Simulation summary

crystal & space group & system & functional & remark & result \\
\hline
Bi2NiAlO6 & R3 & at 300 K & r2SCAN+U & - & cutoff frequency for 50% of the phonon heat transport 48 cm⁻¹; cutoff frequency for 90% of the phonon heat transport 112 cm⁻¹ \\
Ca2ZnO3 & Cmc21 & holes & r2SCAN+SOC & - & Seebeck coefficient at 900 K and a carrier concentration of 1e+18 cm⁻³ 831 μV/K; Seebeck coefficient at 900 K and a carrier concentration of 1e+19 cm⁻³ 633 μV/K; Seebeck coefficient at 900 K and a carrier concentration of 1e+20 cm⁻³ 434 μV/K; Seebeck coefficient at 900 K and a carrier concentration of 1e+21 cm⁻³ 234 μV/K \\
thorium monotelluride (ThTe) & Pm-3m, no. 221 & - & r2SCAN+rVV10 & - & Fermi-level DOS including spin-orbit effects 0.42 per eV per atom \\
Y2Ga6Al & P-3m1, no. 164 & - & r²SCAN & - & electron–phonon coupling constant λ 0.43; Σλ_ν/λ for the three lowest phonon branches (ν = 1–3) 26 %; SC transition temperature (Tc) 0.38 K; superconducting critical temperature Tc (anisotropic calculation) 0.39 K; Tc (McMillan) 0.46 K; Allen–Dynes Tc 0.46 K \\
Cs4CaMg3F12 & R-3m & - & r²SCAN & - & formation energy -3.6 eV per atom \\
BaSiAs2 & I-42d, no. 122 & - & r2SCAN+rVV10 and r2SCAN & - & C11 111 GPa; C12 49.5 GPa; C13 30.5 GPa; C33 55.9 GPa; C44 25.2 GPa; C66 33.9 GPa \\
Cu2HgSiSe2S2 & C2, no. 5 & holes & HSE06+SOC & - & Seebeck coefficient at 600 K and a carrier concentration of 1e+18 cm⁻³ 616 μV/K; Seebeck coefficient at 600 K and a carrier concentration of 1e+19 cm⁻³ 421 μV/K; Seebeck coefficient at 600 K and a carrier concentration of 1e+20 cm⁻³ 245 μV/K; Seebeck coefficient at 600 K and a carrier concentration of 1e+21 cm⁻³ 129 μV/K \\
BaCa2Bi2 & P-3m1 & - & r2SCAN+SOC & The undoped crystal's own electrons and holes change the coefficient by 10 μV/K or more up to 10¹⁸ per cm³ at 900 K, and the second set's often at heavier doping and lower temperature too. Those values hang on the gap, and on giving electrons and holes the same relaxation time. r2SCAN usually makes a gap too narrow. HSE06 gives these bands a gap of 1.18 eV & Seebeck coefficient S of the undoped material at 600 K -443 μV/K; Seebeck coefficient S of the undoped material at 900 K -388 μV/K \\
NaIO2F2 & Cmcm, no. 63 & at a temperature of 300 K & r²SCAN & - & cutoff frequency for 50% of the phonon heat transport 47 cm⁻¹; cutoff frequency for 90% of the phonon heat transport 237 cm⁻¹ \\
Mg3ZnO4 & P4/mmm, no. 123 & CB electrons & r2SCAN+SOC & - & Seebeck coefficient at 600 K and a carrier concentration of 1e+18 cm⁻³ -449 μV/K; Seebeck coefficient at 600 K and a carrier concentration of 1e+19 cm⁻³ -255 μV/K; Seebeck coefficient at 600 K and a carrier concentration of 1e+20 cm⁻³ -95 μV/K \\
Ag3SbS3 & P21/c & holes & HSE06+SOC & - & Seebeck coefficient at 600 K and a carrier concentration of 1e+18 cm⁻³ 697 μV/K; Seebeck coefficient at 600 K and a carrier concentration of 1e+19 cm⁻³ 498 μV/K; Seebeck coefficient at 600 K and a carrier concentration of 1e+20 cm⁻³ 303 μV/K; Seebeck coefficient at 600 K and a carrier concentration of 1e+21 cm⁻³ 122 μV/K \\
BiMgO2F & P4mm, no. 99 & at a temperature of 600 K & r2SCAN+rVV10 & - & median heat-carrier MFP 20 nm; median group velocity vg of the heat carriers 2.4 km s⁻¹; median lifetime of the phonons responsible for heat conduction 8.3 ps \\
LaMoO4 & C2/c & - & r2SCAN+U & - & phonon cutoff frequency 807 cm⁻¹; frequency of the uppermost LO branch as q → 0 805 cm⁻¹; average phonon frequency 334 cm⁻¹; Debye temperature from the mean lattice vibrational frequency 641 K; largest gap in the phonon spectrum 76 cm⁻¹; zero-point vibrational energy (ZPVE) 62.1 meV/atom \\
KSn(SO4)F & P-1, no. 2 & holes & HSE06+SOC & - & (PF/τ)_max (300 K) 5.8 ×10¹⁰ W/(m K² s); (PF/τ)_max (600 K) 15 ×10¹⁰ W/(m K² s); (PF/τ)_max (900 K) 22 ×10¹⁰ W/(m K² s) \\
BaGeV2O8 & C2/m, no. 12 & - & HSE & - & electronic dielectric constant 3.42; n 1.85; linear birefringence 0.066; normal-incidence reflectivity from ε∞ 0.089; electronic polarizability αe 18.7 Å³ per formula unit \\
Ni2Sc2O7 & Fd-3m & at 300 K & r2SCAN+U & - & lattice thermal conductivity κL 12 W/m-K; phonon thermal conductivity of the isotopically pure crystal 12 W/m-K; κ_lat (grain size 100 nm) 6.4 W/m-K; phononic thermal diffusivity 3.8 mm²/s; isochoric volumetric heat capacity 3.05 MJ/(m³ K); anharmonic phonon linewidth as a percentage of phonon frequency (weighted by heat capacity) 2.2 \\
palladium phosphide sulfide (PdPS) & Pbcn, no. 60 & - & r2SCAN+rVV10 and r2SCAN & - & position of the strongest Raman peak 104 cm⁻¹; area percentage of the strongest Raman peak 23; Raman efficiency dS/dΩ of the most intense line 5900 ×10⁻⁹ per cm per sr; total Raman scattering efficiency S 26000 ×10⁻⁹ per cm per sr; average ion-clamped dielectric constant 12.12 \\
La2OTe2 & Ibam, no. 72 & holes & r2SCAN+SOC & The undoped crystal's own electrons and holes change the coefficient by 10 μV/K or more up to 10¹⁸ per cm³ at 600 K and up to 10¹⁹ at 900 K, and the second set's often at heavier doping and lower temperature too. Those values, of which some even have their sign reversed, hang on the gap, and on giving electrons and holes the same relaxation time. r2SCAN usually makes a gap too narrow. HSE06 gives these bands a gap of 0.59 eV & Seebeck coefficient at 900 K and a carrier concentration of 1e+18 cm⁻³ -15 μV/K; Seebeck coefficient at 900 K and a carrier concentration of 1e+19 cm⁻³ 229 μV/K; Seebeck coefficient at 900 K and a carrier concentration of 1e+20 cm⁻³ 193 μV/K; Seebeck coefficient at 900 K and a carrier concentration of 1e+21 cm⁻³ 80 μV/K \\
tritin octafluoride (Sn3F8) & P2_1/c, no. 14 & - & r2SCAN+rVV10 & - & cell volume per atom 15 Å3/atom \\
G-phase Ti6Ni7Al16 & - & - & r²SCAN & - & transition temperature Tc calculated with μ* set to 0.10 0.00 K; transition temperature Tc calculated with μ* set to 0.16 0.00 K \\
HgP2 & R3m, no. 160 & holes & HSE06+SOC & - & Seebeck coefficient at 300 K and a carrier concentration of 1e+18 cm⁻³ 699 μV/K; Seebeck coefficient at 300 K and a carrier concentration of 1e+19 cm⁻³ 501 μV/K; Seebeck coefficient at 300 K and a carrier concentration of 1e+20 cm⁻³ 302 μV/K; Seebeck coefficient at 300 K and a carrier concentration of 1e+21 cm⁻³ 104 μV/K \\
Cu6TaVS8 & P-4m2, no. 115 & - & r²SCAN & - & Cu c-axis RMS displacement at 298 K 0.117 Å; root-mean-square displacement of copper perpendicular to the c axis at 298 K 0.117 Å; Ta c-axis RMS displacement at 298 K 0.076 Å; root-mean-square displacement of tantalum perpendicular to the c axis at 298 K 0.077 Å; V c-axis RMS displacement at 298 K 0.078 Å; root-mean-square displacement of vanadium perpendicular to the c axis at 298 K 0.077 Å \\
ScPdGe & P-62m, no. 189 & - & r²SCAN & - & intraband plasma frequency Ωp 3.8 eV; r.m.s. band velocity at the Fermi level 0.38 ×10⁶ m/s; logarithmic average phonon frequency ω_log 13 meV; coupling-weighted RMS phonon energy 16 meV; Eliashberg function moment 2∫ω α²F(ω) dω 170 meV²; phonon energy at which the cumulative electron-phonon coupling λ(ω) reaches half its total 13 meV \\
MnGaIrO6 & C2/c, no. 15 & - & r2SCAN+U & - & one-dimensional r.m.s. amplitude of vibration of manganese atoms at 298 K 0.065 Å; one-dimensional r.m.s. amplitude of vibration of gallium atoms at 298 K 0.068 Å; one-dimensional r.m.s. amplitude of vibration of iridium atoms at 298 K 0.053 Å; one-dimensional r.m.s. amplitude of vibration of oxygen atoms at 298 K 0.072 Å \\